According to DFT-LDA, HfPS (P4/nmm) has a DOS near E<sub>F</sub> (about ±0.2 eV) of 0.275 states/eV per atom.
At the r2SCAN+rVV10 level, Cu1 In1 Sc1 (F-43m) (using the ScZnIn cell parameters) shows a DOS near E<sub>F</sub> (about ±0.2 eV) of 1.082 states/eV per atom and a mean magnitude of the group velocity on the Fermi surface of 2.908 10⁵ m/s.